Simulation summary

1. hexagonal Zr2FeAl3 in P63/mmc: DFT-r2SCAN magnetic moment 0.00 μB per atom
2. rhombohedral BiI3 in R-3c: DFT-PBE magnetic moment 0.00 μB per atom